Calculations on anti-CdI2-type tantalum hemicarbide (under +2.4% shear between [11$\bar{2}$0] and [1$\bar{1}$00]) with HSE06 yield an average DOS within approximately ±0.2 eV of the Fermi level of 0.205 states/eV per atom, a strain energy of 3.504 meV per atom and a τ$_{shear}$ of 3.724 GPa.
Calculations on CaTi$_{2}$O$_{5}$ in C2 with MACE-MPA-0 (machine-learned potential) yield a ΔH$_{f}$ of -3.24 eV atom⁻¹.
Calculations on HfTiMoCo in P4mm with r²SCAN yield an average volume per atom of 15.8 Å³/atom.
With mBEEF, we obtain for CsVOBr$_{2}$Cl$_{2}$ in C2 (remark: doubtful) an electron band mass of 6.11 m₀.
Calculations on MgGa2Se4 in P-42m with TM yield a reciprocal of the direction-averaged inverse hole effective mass of 0.831 m₀.
With r²SCAN, we obtain for BeCd$_{3}$S$_{2}$Se$_{2}$ in R3m (+1% isotropic strain within the (10$\bar{1}$0) plane) (remark: without LO-TO splitting) a highest-frequency Γ mode without LO–TO splitting of 584 cm⁻¹.
With r2SCANh, we obtain for magnesium zirconate in R3c a calculated minimum direct energy gap of 6.287 eV.
Calculations on YClBr$_{2}$ in C2/m with rVV10 yield a ΔH$_{f}$ of -2.28 eV atom⁻¹.
Calculations on Ga$_{5}$Sc$_{3}$N$_{8}$ in P3m1 with PBEsol yield an electron band mass of 0.24 m₀.
With HSE06, we obtain for MgCd$_{2}$Te$_{3}$ in Cmc2$_{1}$ (under uniaxial strain of -2.25% in the [001] direction, other dimensions fixed) a calculated bandgap of 2.22 eV.
With r²SCAN, we obtain for MgB2GeO6 in R-3 (+3% biaxial strain in the (11-20) plane) an average volume per atom of 9.1 Å³/atom.
With optB88-vdW, we obtain for Sr$_{2}$Lu$_{2}$Cu$_{2}$Se$_{3}$S$_{3}$ in Cm (remark: doubtful: it includes the strain energy of another functional's geometry) a ΔH$_{f}$ of -1.74 eV atom⁻¹.
With r²SCAN, we obtain for CsLaS$_{2}$O$_{8}$ in P$\bar{3}$m1 a static dielectric constant ε$_{0}$ of 6.7.
With LDA, we obtain for lead diselenide in I4/mcm ((001) biaxial strain, ε$_{∥}$ = +1.5%, ε$_{⊥}$ = 0) a calculated bandgap of 0.00 eV.
With PET-OMat-S (machine-learned potential), we obtain for Rh$_{5}$Pb$_{3}$ in Cmmm a ΔH$_{f}$ of 0.07 eV atom⁻¹.
Calculations on InGaS$_{2}$ in P2$_{1}$/m with HSE06 yield a ΔH$_{f}$ of -0.59 eV atom⁻¹.